Calculated properties

At the rev-vdW-DF2 level, the surface reaction acac(ads) + O(ads) → CH$_{3}$C(O)CHC(CH$_{2}$)O(ads) + OH(ads) on Rh(111) (acac: acetylacetonate) shows a TS C···H distance (bond cleavage) of 1.43 Å, a length of the forming H-O bond in the transition state of 1.35 Å, a transition-state imaginary-mode wavenumber with immobile slab atoms, sign dropped of 1505 cm-1, a net QTAIM charge on the adsorbate in the transition state of -1.21 e and a ZPE correction to E$_{a}$,fwd of -0.17 eV.
According to rev-vdW-DF2, the reaction CH$_{3}$CCH$_{2}$(a) → CH$_{2}$CCH$_{2}$(a) + H(a) on δ-Ni$_{2}$Si(100), Ni termination, b < a < c axis convention has a TS C···H distance (bond cleavage) of 1.80 Å, a transition-state imaginary-mode wavenumber with immobile slab atoms, sign dropped of 527 cm-1, a net QTAIM charge on the adsorbate in the transition state of -0.88 e and a ZPE correction to E$_{a}$,fwd of -0.15 eV.
According to rev-vdW-DF2, the reaction Mo(C6H6)* → Mo(cyclo[CCHCHCHCHCH])* + H* on Mo(110) has a TS C···H distance (bond cleavage) of 1.68 Å, a transition-state imaginary-mode wavenumber with immobile slab atoms, sign dropped of 1084 cm-1, a net QTAIM charge on the adsorbate in the transition state of -1.30 e and a ZPE correction to E$_{a}$,fwd of -0.18 eV.
At the rev-vdW-DF2 level, the reaction Ru(dmbd)(CO)3* + O* → Ru(CH3C(CH)C(CH2)CH3)(CO)3* + OH* on Ru(0001) (dmbd: 2,3-dimethylbutadiene) shows a TS C···H distance (bond cleavage) of 1.35 Å, a length of the forming H-O bond in the transition state of 1.32 Å, a transition-state imaginary-mode wavenumber with immobile slab atoms, sign dropped of 1453 cm-1, a net QTAIM charge on the adsorbate in the transition state of -1.62 e and a ZPE correction to E$_{a}$,fwd of -0.14 eV.
According to rev-vdW-DF2, CH$_{3}$C(N)CHO* + O* → CH$_{3}$C(N)CO* + OH* on Cu(111) has a TS C···H distance (bond cleavage) of 1.46 Å, a length of the forming H-O bond in the transition state of 1.16 Å, a transition-state imaginary-mode wavenumber with immobile slab atoms, sign dropped of 1094 cm-1, a net QTAIM charge on the adsorbate in the transition state of -1.24 e and a ZPE correction to E$_{a}$,fwd of -0.21 eV.
At the rev-vdW-DF2 level, the reaction Ti(CH3CH(CH2)CH3)Br3* → Ti(CH3C(CH2)CH3)Br3* + H* on Al-terminated γ-TiAl(110) (remark: further bonds break past the saddle) shows a TS C···H distance (bond cleavage) of 1.50 Å, a transition-state imaginary-mode wavenumber with immobile slab atoms, sign dropped of 485 cm-1, a net QTAIM charge on the adsorbate in the transition state of -1.41 e and a ZPE correction to E$_{a}$,fwd of -0.13 eV.
At the rev-vdW-DF2 level, CH$_{3}$CHO* → CH$_{3}$CO* + H* on W(110) shows a TS C···H distance (bond cleavage) of 1.57 Å, a transition-state imaginary-mode wavenumber with immobile slab atoms, sign dropped of 891 cm-1, a net QTAIM charge on the adsorbate in the transition state of -1.16 e and a ZPE correction to E$_{a}$,fwd of -0.12 eV.
At the rev-vdW-DF2 level, the reaction CHNH2* → CNH2* + H* on Ir(111) shows a TS C···H distance (bond cleavage) of 1.18 Å, a transition-state imaginary-mode wavenumber with immobile slab atoms, sign dropped of 106 cm-1, a net QTAIM charge on the adsorbate in the transition state of -0.04 e and a ZPE correction to E$_{a}$,fwd of -0.13 eV.
According to rev-vdW-DF2, the reaction CH3CCHCCH3* → CH3CCHCCH2* + H* on Co/Si-terminated CoSi(100) has a TS C···H distance (bond cleavage) of 1.73 Å, a transition-state imaginary-mode wavenumber with immobile slab atoms, sign dropped of 555 cm-1, a net QTAIM charge on the adsorbate in the transition state of -1.04 e and a ZPE correction to E$_{a}$,fwd of -0.12 eV.
At the rev-vdW-DF2 level, H atom transfer from adsorbed HCO to the Al-terminated RuAl(100) surface, leaving CO* shows a TS C···H distance (bond cleavage) of 1.69 Å, a transition-state imaginary-mode wavenumber with immobile slab atoms, sign dropped of 266 cm-1, a net QTAIM charge on the adsorbate in the transition state of -1.00 e and a ZPE correction to E$_{a}$,fwd of -0.14 eV.
According to rev-vdW-DF2, the reaction Sc(Me-amd)Cp2* → Sc(CH3NC(CH3)NCH2)Cp2* + H* on Al/Sc-terminated Al3Sc(111) (Me-amd: N,N'-dimethylacetamidinate) has a TS C···H distance (bond cleavage) of 1.87 Å, a transition-state imaginary-mode wavenumber with immobile slab atoms, sign dropped of 601 cm-1, a net QTAIM charge on the adsorbate in the transition state of -0.47 e and a ZPE correction to E$_{a}$,fwd of -0.22 eV.
According to rev-vdW-DF2, the reaction Ti(N(CH3)2)* → Ti(CH3NCH2)* + H* on Si/Ti-terminated C54-TiSi2(131) (axes a < b < c) (remark: the barrier may be too low, as DFT didn't follow the whole path) has a TS C···H distance (bond cleavage) of 1.53 Å, a transition-state imaginary-mode wavenumber with immobile slab atoms, sign dropped of 1084 cm-1, a net QTAIM charge on the adsorbate in the transition state of 0.28 e and a ZPE correction to E$_{a}$,fwd of -0.14 eV.
At the rev-vdW-DF2 level, H atom transfer from adsorbed CH$_{3}$CHC to the Si-terminated NiSi$_{2}$(111) surface, leaving CH$_{2}$CHC* shows a TS C···H distance (bond cleavage) of 1.53 Å, a transition-state imaginary-mode wavenumber with immobile slab atoms, sign dropped of 871 cm-1, a net QTAIM charge on the adsorbate in the transition state of -1.57 e and a ZPE correction to E$_{a}$,fwd of -0.17 eV.
According to rev-vdW-DF2, surface decomposition of CH$_{2}$NCH* to CHNCH* + H* on the Si termination of tetragonal-phase MoSi$_{2}$(112) (remark: the surface itself rearranges; the barrier may be too low, as DFT didn't follow the whole path) has a TS C···H distance (bond cleavage) of 1.72 Å, a transition-state imaginary-mode wavenumber with immobile slab atoms, sign dropped of 434 cm-1, a net QTAIM charge on the adsorbate in the transition state of -2.31 e and a ZPE correction to E$_{a}$,fwd of -0.18 eV.
According to rev-vdW-DF2, the reaction CH$_{3}$CH$_{2}$CH$_{3}$* → CH$_{3}$CH$_{2}$CH$_{2}$* + H* on Ru/Si-terminated CsCl-type RuSi(110) has a TS C···H distance (bond cleavage) of 1.76 Å, a transition-state imaginary-mode wavenumber with immobile slab atoms, sign dropped of 565 cm-1, a net QTAIM charge on the adsorbate in the transition state of -0.21 e and a ZPE correction to E$_{a}$,fwd of -0.13 eV.
At the rev-vdW-DF2 level, CH$_{3}$N(CH)CH$_{3}$(a) → CH$_{3}$N(C)CH$_{3}$(a) + H(a) on NiAl(110)-Al/Ni shows a TS C···H distance (bond cleavage) of 1.54 Å, a transition-state imaginary-mode wavenumber with immobile slab atoms, sign dropped of 695 cm-1, a net QTAIM charge on the adsorbate in the transition state of -0.58 e and a ZPE correction to E$_{a}$,fwd of -0.15 eV.
At the rev-vdW-DF2 level, CH$_{3}$NC(CH$_{3}$)(O)NCH$_{3}$* → CH$_{3}$NC(CH$_{3}$)(O)NCH$_{2}$* + H* on Co(0001) shows a TS C···H distance (bond cleavage) of 1.44 Å, a transition-state imaginary-mode wavenumber with immobile slab atoms, sign dropped of 846 cm-1, a net QTAIM charge on the adsorbate in the transition state of -1.44 e and a ZPE correction to E$_{a}$,fwd of -0.16 eV.